When Lu$_2$Hf$_3$ intermetallic [P2/m] is calculated with r²SCAN, the E$_f$ is 0.04 eV atom⁻¹. We ran r²SCAN on WIr$_8$Tl intermetallic [I4/mmm] and found that its E$_f$ is -0.04 eV atom⁻¹. We ran r2SCANh on Cu$_{16}$Cd$_8$RuSi$_7$Te$_8$S$_{24}$ [Cm] and found that its E$_f$ is -0.53 eV atom⁻¹. We ran r²SCAN on Ti2InN [R-3m] and found that its E$_f$ is -1.16 eV atom⁻¹.